Zr5Zn3In [P63/mcm] by r²SCAN => DOS at the Fermi level 0.76 per eV per atom
KEu2CuS6 [Fddd] by r²SCAN => C44 6.5 GPa, C55 12.4 GPa, C66 19.5 GPa